First-principles data

[ωB97M-V//r²SCAN+rVV10 with a CCSD(T) cluster correction] strained Si(001)-2x1:Cl (+3.0% in-plane, negative for compression), reaction SiH4(g) + Cl* → H* + SiH3Cl(g) (exchange with a surface group; the two bonds swap partners) at a surface Si atom, cell cross-section 2.51 nm² parallel to the surface (remark: not checked against measurements): activation barrier (from the adsorbed state) = 1.61 eV, transition-state energy (relative to the separated reactants) = 1.46 eV, reverse barrier (from the adsorbed products) = 1.70 eV, overall barrier (largest rise from any state to a later one, desorption included) = 1.61 eV
[RPBE//r²SCAN+rVV10] α-cristobalite SiO2(101) with 4.9 single silanols per nm², reaction O-SiH2(NEt2)* → O-SiH2(NHEt)* + CH2=CH2 (alkene elimination; following O-H* + SiH2(NEt2)2 → O-SiH2(NEt2)* + HNEt2; the grafted Si is bonded to one O of the surface), 1.63 nm² cell (remark: not checked against measurements): activation barrier = 2.03 eV, reverse barrier (from the adsorbed products) = 1.39 eV